Calculations on sulfur replacing tantalum at the pure screw (1/2)⟨111⟩ dislocation in tantalum (Ta) [Im-3m] (b = 1/2⟨111⟩, ξ ∥ ⟨111⟩, defect repeated periodically every 8.5 Å along the line) with r²SCAN on PBEsol geometries (remark: this method missed its lab check) yield a defect–dislocation interaction energy, with attraction counted as positive of 1.03 eV.

With DD-r²SCAN, we obtain for the V_N–Ge_Ga complex in wurtzite gallium nitride [P63mc] (total spin moment of 1 μB in the +1 charge state and 0 μB in the 0 charge state) a generalised configuration coordinate offset ΔQ between the +1 and 0 charge states of 2.11 amu^½ Å and a maximum atomic displacement between charge states +1 and 0 of 0.12 Å.

Calculations on (100) cleavage with Si replacing Cu atoms at the fracture plane in copper (Cu) [Fm-3m] (Si coverage 3.92 atoms nm⁻² or 1 per 4 primitive 1×1 cells, no net cell charge, cleavage through a 1.79 Å interlayer gap) with r2SCAN meta-GGA (remark: not checked against measurements) yield a change in unrelaxed cleavage energy per Si atom with respect to the pristine crystal of -0.26 eV, a maximum traction under rigid separation of 23.0 GPa and a relative change in peak traction with respect to the pure crystal of -2.2 %.

Calculations on (Hf, C)-codoped Al0.75Sc0.25N in the layered hexagonal structure (buckling fixed at zero, 2.08% cation and 2.08% anion substitution, respectively) (0 GPa, Al35Sc12HfCN47 quasirandom supercell, single configuration) with DFT (PBEsol) (remark: not checked against measurements) yield an a-axis lattice constant of 3.411 Å and a lattice constant c of 4.263 Å.

Calculations on an In atom (bonded to 6 O; 4.00 Å from the defect) at an O vacancy holding two H (charge 0; as two H on metals; the missing O was bonded to 3 In and 1 Zn; nearest metals In at 2.1 Å, In at 2.1 Å, Zn at 2.3 Å, In at 2.5 Å and Zn at 2.9 Å) in amorphous multicomponent oxide with In, Ga and Zn cations in a mole ratio of 3:1:1 with LAK on r²SCAN geometries (remark: such values missed their lab check, which had only other elements; a learned potential made the glass) yield a ¹¹⁵In quadrupolar coupling constant C_Q of -404 MHz.

With r²SCAN+rVV10, we obtain for an unsupported 8-cation-layer Hf0.5Zr0.5O2 (011) slab cleaved from the monoclinic P21/c phase (1 × (2 N replacing 3 O) per 38 Å² on each of the two faces, Hf planes alternating with Zr planes) (remark: not checked against measurements; the k-mesh can miss a band edge) an ionization energy of the surface with the higher vacuum level of 5.29 eV, an E_vac − E_VBM at the surface with the lower E_vac of 5.25 eV, an electron affinity of the surface with the higher vacuum level of 1.51 eV, an electron affinity relative to the lower of the film's two vacuum levels of 1.47 eV and a calculated E_gap (counting any surface states) of 3.8 eV.

Calculations on the Si_Al–N_O complex in rhombohedral lanthanum aluminate [R-3c] (lowest-energy structure taken separately for each charge) with HSE06 hybrid DFT (remark: rough, as the host's stress is far from linear; not checked against measurements) yield a V_rel (q = +1, EF = VBM) of -2.4 Å³ and a defect relaxation volume in charge state +1 at EF = E_CBM of -3.8 Å³.

With DFT (PBEsol), we obtain for Zr on B's site in BN [F-43m] (neutral, 1 unpaired electron) (remark: from a small supercell, whose images affect the defect strongly; the force constants are rough; sensitive to a small gap between the defect's levels) a smallest eigenvalue of the on-site force-constant matrix of Zr of 28.7 eV/Å², a Zr self-force constant in the principal direction of intermediate stiffness of 37.8 eV/Å² and a largest eigenvalue of the on-site force-constant matrix of Zr of 46.9 eV/Å².

Calculations on the band of the bend of OH bonded to Si (mixed with the Si-O stretch of OH bonded to Si; motion of the slab's own bonds; the lower in wavenumber of 2 such; 2 modes per cell) at the reacting site after the step Hf-O-H* + HfCl4 → Hf-O-HfCl3* + HCl (earlier: HfCl4 binds at O-H and loses Cl as HCl, then H2O replaces the grafted group's Cl with OH, releasing HCl (three times)) on α-cristobalite SiO2(101) slab bearing 4.9 single silanols (≡Si-OH) per square nanometer of surface (simulation cell of 1.6 nm²) with rev-vdW-DF2 (remark: such values missed their lab check in r2SCAN+rVV10; the product may have lower forms) yield an ω_harm (intensity-weighted mean) of 851 cm⁻¹.

Calculations on Ni on Si's site near the interface of pseudomorphic Si0.75Ge0.25 on Si(001) (depth 2.1 Å in Si0.75Ge0.25 from interface 1, 4 Si nearest neighbours) with r2SCAN meta-GGA (remark: one site in one model; one charge is only metastable) yield a trap energy ET − EV for the +1/0 transition, with respect to the Si0.75Ge0.25 valence band of -0.16 eV and a trap energy ET − EV for the -1/-2 transition, with respect to the Si0.75Ge0.25 valence band of 0.63 eV.

Calculations on an O atom (bonded to 2 Ga and 1 Zn; 3.98 Å from the defect) at an O vacancy (charge 0; the missing O was bonded to 3 Ga; nearest metals Ga at 1.5 Å, Ga at 1.6 Å, Ga at 2.2 Å, Ga at 3.1 Å and Zn at 3.5 Å) in amorphous Ga-Zn oxide (Ga:Zn = 5:1) with HSE06 on r²SCAN geometries (remark: such values missed their lab check; a learned potential made the glass; the sign means little, as η is near 1) yield a ¹⁷O QCC (C_Q) of 4.57 MHz.

With optB88-vdW on rev-vdW-DF2 geometries, we obtain for an ordered monolayer of the phosphonic acid C6H6F9O3P (R-PO(OH)2 → RPO3H* + ½ H2, R = 1H,1H,2H,2H-perfluorohexyl) on clean platinum (111) surface (packing density 3 molecules/nm², 1 per supercell) (remark: this kind of calculation missed its lab check; such changes were mostly too negative; noisy by about 0.05 eV) a work function change upon coating of -0.11 eV.

Calculations on the V_Ga–S_O complex in beta-gallium oxide (charge 0, spin 1/2, on the Ga site with 4 O at a mean 1.84 Å and the O site with 3 Ga at a mean 1.87 Å, about C1 symmetry, nucleus: Ga with 6 O at 1.93 to 2.05 Å, 3.08 Å from the atom with the most spin) with DD-PBE0 on HSE06 geometries (remark: a lower, rearranged state exists; the isotropic part lacks core polarization) yield a Fermi contact term for ⁶⁹Ga of 36.5 MHz and an anisotropic part (A∥ − a_iso)/2 of the ⁶⁹Ga hyperfine interaction of 2.26 MHz.

Calculations on an In atom (bonded to 6 O at 2.10 to 2.44 Å) in a-In-Ga-O (cation ratio In:Ga = 3:1) (pristine structure from quench run 8) with LAK on r²SCAN geometries (remark: such values missed their lab check, which had only other elements; a learned potential made the glass) yield a ¹¹⁵In quadrupolar coupling constant C_Q of 283 MHz.

Calculations on the reaction Ni(iPr-dad)* → Ni(CH3CH(CH3)NCHCHNC(CH3)CH3)* + H* on Ni/Si-terminated NiSi(010) (axes b < a < c) (iPr-dad: 1,4-diisopropyl-1,4-diazabutadiene) with harmonic transition-state theory on optB88-vdW//rev-vdW-DF2 (remark: the same calculation in rev-vdW-DF2 missed its lab check on barriers; the surface itself rearranges) yield a base-10 logarithm of the forward reaction rate constant in s⁻¹ at 200 °C of 7.3, a base-10 logarithm of the forward reaction rate constant in s⁻¹ at 300 °C of 8.1 and a base-10 logarithm of the forward reaction rate constant in s⁻¹ at 400 °C of 8.8.

Calculations on wet-chemical oxidation of the Si-Si bond in the silicon model cluster SiH3-SiH3 by aqueous H2O2 (explicit solvation by 2 extra waters, 1 molar etchant, oxidation in more than one elementary step) with r²SCAN-D4/SMD//B3LYP-D4 (remark: this method missed its lab check; the change with temperature is unreliable) yield a log10 of the Eyring rate constant per bond (s⁻¹) at 80 °C and 1 M etchant of -5.4.